Computed values

## Sn2SSe3 (space group P-3m1), +2% uniaxial strain along [1-100], other dimensions held
PBE+D3(BJ) results
mean distance to the nearest neighbour: 2.690 Å
shortest distance from Se to its first shell of neighbours: 2.719 Å
longest distance from Se to its first shell of neighbours: 2.745 Å

## TiVCN (space group P4/mmm), strained +3.6% in shear between [001] and [110]
LDA results
mean distance to the nearest neighbour: 2.053 Å
shortest distance from Ti to its first shell of neighbours: 2.053 Å
longest distance from Ti to its first shell of neighbours: 2.082 Å

## YCI, two-dimensional (2D) nanosheet, uniaxially strained by +3% along a shortest lattice vector, transverse dimensions unchanged
PBE results
mean distance to the nearest neighbour: 2.264 Å
height between the outermost atoms: 6.878 Å
shortest distance from C to its first shell of neighbours: 1.325 Å
longest distance from C to its first shell of neighbours: 1.325 Å

## Sc$_4$O$_3$Se$_3$, two-dimensional (2D) nanosheet
PBE results
mean distance to the nearest neighbour: 2.249 Å
height between the outermost atoms: 6.107 Å
lattice constant a: 3.486 Å
lattice constant b: 6.248 Å
mean distance from the O site to its first shell of neighbours: 2.262 Å

## Pt2GeSi (space group P21/c), on the lattice of Ni2GeSi
PBE results
mean distance to the nearest neighbour: 2.355 Å
mean distance from the Pt site to its first shell of neighbours: 2.496 Å

## SnSSe, two-dimensional (2D) nanosheet
r2SCAN results
mean distance to the nearest neighbour: 2.619 Å
height between the outermost atoms: 3.196 Å
lattice constant a: 3.757 Å
lattice constant b: 6.492 Å
mean distance from the Sn site to its 6 nearest neighbours: 2.646 Å

## WReO6, sheet, +0.5% biaxial strain in its plane
PBEsol results
remark: doubtful
mean distance to the nearest neighbour: 1.800 Å
shortest distance from O to its first shell of neighbours: 1.678 Å

## W$_3$HfC$_2$ (space group P6$_3$/mmc), +2% biaxial strain in (0001), no Poisson relaxation
PBEsol results
mean distance to the nearest neighbour: 2.297 Å
shortest distance from Hf to its first shell of neighbours: 3.077 Å
longest distance from Hf to its first shell of neighbours: 3.099 Å

## GeSSe, sheet
PBEsol results
mean distance to the nearest neighbour: 2.459 Å
height between the outermost atoms: 3.083 Å
lattice constant a: 3.465 Å
lattice constant b: 6.041 Å
mean distance from the Ge site to its 6 nearest neighbours: 2.478 Å

## FeOCl, two-dimensional (2D) nanosheet
PBEsol results
remark: not the ground state
mean distance to the nearest neighbour: 2.034 Å
height between the outermost atoms: 5.081 Å
lattice constant a: 3.212 Å
lattice constant b: 3.723 Å
mean distance from the Fe site to its 6 nearest neighbours: 2.114 Å

## HgNiO2 (space group R-3m), on the lattice of CdNiO2
PBEsol results
mean distance to the nearest neighbour: 2.117 Å
mean distance from the Hg site to its 6 nearest neighbours: 2.482 Å

## ZrSSe, sheet
PBEsol results
mean distance to the nearest neighbour: 2.580 Å
height between the outermost atoms: 3.219 Å
lattice constant a: 3.687 Å
lattice constant b: 6.378 Å
mean distance from the Zr site to its 6 nearest neighbours: 2.613 Å

## Ga$_2$B$_2$N$_3$P (space group Pmm2), lattice fixed to that of Al$_2$B$_2$N$_3$P
rev-vdW-DF2 results
mean distance to the nearest neighbour: 1.686 Å
mean distance from the Ga site to its 3 nearest neighbours: 1.744 Å

## WS$_2$, two-dimensional (2D) nanosheet, biaxially strained in plane by -1%
PBEsol results
mean distance to the nearest neighbour: 2.394 Å
height between the outermost atoms: 3.160 Å
shortest distance from W to its first shell of neighbours: 2.394 Å
longest distance from W to its first shell of neighbours: 2.394 Å

## Hf$_2$PbCaO$_6$ (space group P4/mmm), lattice fixed to that of CaPbTi$_2$O$_6$
PBEsol results
mean distance to the nearest neighbour: 2.099 Å
mean distance from the Hf site to its 6 nearest neighbours: 1.943 Å

## TiWO$_4$ (space group Pmmm), +3% biaxial strain in (100), no Poisson relaxation
r2SCAN results
mean distance to the nearest neighbour: 2.003 Å
shortest distance from W to its first shell of neighbours: 1.992 Å
longest distance from W to its first shell of neighbours: 2.070 Å

## Ta$_2$Au$_2$P$_3$Cl$_3$ (space group Amm2), lattice fixed to that of Ag$_2$Ta$_2$P$_3$Cl$_3$
PBE results
mean distance to the nearest neighbour: 2.508 Å
mean distance from the Au site to its 4 nearest neighbours: 2.580 Å

## GeSi$_5$ (space group Cm), +2.4% biaxial strain in (001), no Poisson relaxation
r2SCAN results
mean distance to the nearest neighbour: 2.392 Å
shortest distance from Ge to its first shell of neighbours: 2.427 Å
longest distance from Ge to its first shell of neighbours: 2.462 Å

## V$_2$TiWO$_8$ (space group C2/m), uniaxially strained by +4.5% along [100], zero transverse strain
PBE results
mean distance to the nearest neighbour: 1.969 Å
shortest distance from V to its first shell of neighbours: 1.965 Å
longest distance from V to its first shell of neighbours: 2.080 Å

## t-HfO$_2$, uniaxially strained by +1% along [001], zero transverse strain
PBE results
mean distance to the nearest neighbour: 2.061 Å
shortest distance from O to its first shell of neighbours: 2.061 Å
longest distance from O to its first shell of neighbours: 2.061 Å

## WSSe, sheet, +0.75% biaxial strain in its plane
PBEsol results
mean distance to the nearest neighbour: 2.448 Å
height between the outermost atoms: 3.225 Å
shortest distance from W to its first shell of neighbours: 2.410 Å
longest distance from W to its first shell of neighbours: 2.523 Å

## In2Ga2Se3Te (space group P3m1), +3.38% shear strain between [11-20] and [1-100]
PBE+D3(BJ) results
mean distance to the nearest neighbour: 2.596 Å
shortest distance from Se to its first shell of neighbours: 2.523 Å
longest distance from Se to its first shell of neighbours: 2.654 Å

## TiGeO$_4$ (space group Cmmm), lattice fixed to that of SnGeO$_4$
PBEsol results
mean distance to the nearest neighbour: 1.969 Å
mean distance from the Ti site to its 6 nearest neighbours: 2.002 Å

## Hg$_2$Pt$_2$O$_7$ (space group Fd$\bar{3}$m), uniaxially strained by +2% along [001], zero transverse strain
PBE results
mean distance to the nearest neighbour: 2.070 Å
shortest distance from Pt to its first shell of neighbours: 1.995 Å
longest distance from Pt to its first shell of neighbours: 2.009 Å